Calculated properties

Q: What does vdW-DF2 give for monoclinic Y3PS2 [C2/c] (remark: doubtful: it includes the strain energy of another functional's geometry)?
A: The formation energy is -2.02 eV/atom.

Q: What does r2SCAN give for monoclinic ordered RbK0.5Na0.5CuSb [Pm] (remark: doubtful)?
A: The hole mass (harmonic mean over directions) is 0.628 m_e.